First-principles data

r²SCAN+rVV10 run on H-terminated Si(100)-(2×1), one H per dimer atom, after substituting Cl for 3.4 H per nm², surface unit cell of 1.18 nm² (remark: from a provisional projection) finished: mean Cl-Si ICOHP (added Cl bonded to 1 Si) = -7.07 eV, mean Cl-Si bond order ICOBI (added Cl bonded to 1 Si) = 0.89
DFT-HSE06 run on 2H-tungsten disulfide [P63/mmc, no. 194], Ta_{i} center (remark: a lower state may be missing; a charge may not be stable; a further charge may be stable; this method missed its lab check) finished: lowest stable charge = -1 e
ωB97M-V/SMD//B3LYP-D4 with 12 explicit outer waters run on the aqueous equilibrium [In(H2O)6]³⁺ + NH3 ⇌ [In(NH3)(H2O)5]³⁺ + H2O (remark: this method missed its lab check; the method's mean absolute error on like measurements is 1.8 log units) finished: log10 of the binding constant at 25 °C = 7.1, standard Gibbs energy of reaction at 25 °C = -40.3 kJ/mol
r²SCAN on r²SCAN+rVV10 geometries run on bare Ru(0001) slab, C atom (bonded to 3 H and C) of intact adsorbed BuSH, 0.99 nm⁻² coverage (remark: at best metastable, as a reacted form is lower) finished: Bader charge of C (ground state) = 0.07 e
RPBE at r²SCAN's lattice run on monoclinic hafnium oxide [P21/c, no. 14], H_{i}–Al_{Hf} complex, charge -2, C1 symmetry, local vibrational mode: the 2nd highest of 3 finished: harmonic wavenumber = 1302 cm-1
r²SCAN + T-matrix and Boltzmann transport run on bixbyite indium oxide, Be_{In} center, off-center Be at the In(C2) site, charge state -1, defect density 1e20 cm⁻³, electron-phonon scattering not included (remark: this method missed its lab check on dopants that give free carriers) finished: mean phonon-defect scattering rate from the mass change alone (0.5 THz) = 0.013 ns⁻¹, mean phonon-defect scattering rate from the mass change alone (1 THz) = 0.19 ns⁻¹, mean phonon-defect scattering rate from the mass change alone (1.5 THz) = 0.88 ns⁻¹, mean phonon-defect scattering rate from the mass change alone (2 THz) = 2.5 ns⁻¹, mean phonon-defect scattering rate from the mass change alone (3 THz) = 11 ns⁻¹, mean phonon-defect scattering rate from the mass change alone (4 THz) = 35 ns⁻¹
LC-ωPBE-D3(BJ)/SMD//B3LYP-D4 run on aqueous-phase reaction of OH⁻ with Ge(GeH3)3-GeH3 (Ge cluster model) that breaks the Ge-Ge bond, 3 additional explicit water molecules, 1 M etchant, direct pathway without adduct formation (remark: this method missed its lab check; the change with temperature is unreliable; ωB97M-V's barriers for Ge and SiGe are far above those from measured etch rates) finished: log10 of the Eyring rate per bond in s⁻¹ (80 °C, 1 mol/L of etchant) = -8.2
LAK on r²SCAN geometries run on amorphous In-Ga oxide (In:Ga = 1:1), Ga atom (with a share of the trapped electrons; neighbours O at 1.84 and 1.86 Å; nearest metal In at 2.76 Å; 2.09 Å from the defect) at an O vacancy holding one H (charge -1; as H on metal; the missing O was bonded to 1 In and 2 Ga; nearest metals Ga at 1.9 Å, Ga at 2.1 Å, In at 2.2 Å, In at 3.5 Å and Ga at 3.7 Å) (remark: such values missed their lab check; a learned potential made the glass; metals trap two of the electrons, and in HSE06 such forms are almost never as stable as charge +1) finished: quadrupole coupling C_Q of ⁷¹Ga = 54.0 MHz, field-gradient asymmetry η = 0.35
r²SCAN+rVV10 run on H-adsorbed Ni(100) (θ = 16.7 H/nm², initially adsorbate-free surface), removal of one surface atom as Ni(g), surface unit cell of 0.96 nm² (remark: not checked against measurements; an upper bound) finished: removal energy (at the easiest site found, with any ligands taken from the surface) = 5.48 eV
DFT-HSE06 run on Cl_O in orthorhombic Hf0.5Zr0.5O2 between TiN(111) electrodes with 5.6 extra O per nm², in Hf0.5Zr0.5O2 (orthorhombic), d = 7.3 Å from the outer electrode plane at interface 1, bonded neighbors 2 Hf + 1 Zr, 6.3x10^13 cm^-2 (remark: one site in one model; includes a false magnetism of the electrode) finished: charge state at the electrode's Fermi level = -1 e, number of Bader electrons that the electrode gains from the defect = -0.46, length of the Cl atom's shortest bond, to Hf = 2.41 Å, Bader charge of the Cl atom = -0.69 e
RPBE run on As DB (AsGaIn back-bonded) near Al2O3/In0.5Ga0.5As(001) with As termination, 1.4 Å into the In0.5Ga0.5As from interface 2, the lower As-terminated (001) face of In0.5Ga0.5As against Al2O3, total charge 0, reaction: among the atoms of As• + H2O, a step that breaks O-H and forms As-H (remark: one path at one site in one model; a more direct path may be much lower; the reactants have a lower arrangement; not checked against measurements) finished: forward barrier = 0.18 eV
DFT-HSE06 run on an O vacancy with added 2 H near the interface of monoclinic HfO2(001) on amorphous SiO2, 1.5 Å into the monoclinic HfO2 from interface 1 (remark: one site in one model; shallow levels aren't counted; the passivant doesn't stay bonded at the defect; includes a wider rearrangement of the stack; its depth differs with its charge) finished: stable charge with the Fermi level at the VBM of monoclinic HfO2 = 4 e, stable charge with the Fermi level at the CBM of monoclinic HfO2 = -2 e
RPBE//rev-vdW-DF2 run on the reaction BH2OC(CF3)(CHC(CF3)(O))* → BHOC(CF3)(CHC(CF3)(O))* + H* on Cu(111) (remark: not checked against measurements) finished: reaction energy (each species adsorbed separately) = 0.10 eV
ωB97M-V//ωB97X-D3(BJ) run on gaseous SiMe3(SH), name: trimethyl(sulfanyl)silane finished: change in the cation's energy on relaxing from the neutral's geometry = -0.28 eV
rev-vdW-DF2//r²SCAN+rVV10 run on initially bare rutile SnO2(110), after replacing 4.7 O per nm² by 2 Cl each, removal of one surface atom as SnCl4(g), 1.29 nm² cell (remark: not checked against measurements; an upper bound; sensitive to the slab's thickness) finished: removal energy (at the easiest site found, with any ligands taken from the surface) = 3.39 eV
r²SCAN+rVV10 with spin–orbit coupling run on N vacancy filled by SH in a freestanding h-BN monolayer (remark: such values missed their lab check) finished: transition level above valence band (+1/0) = -0.50 eV, transition level relative to the vacuum level (+1/0) = -6.54 eV, transition level above valence band (0/-1) = 5.38 eV, transition level relative to the vacuum level (0/-1) = -0.67 eV